First-principles data

Zr2InAl [Pmmm], (110) surface, 7.5 Å film by HSE06 (remark: doubtful: it includes the strain energy of another functional's geometry) -> surface energy γ 1.51 J/m^2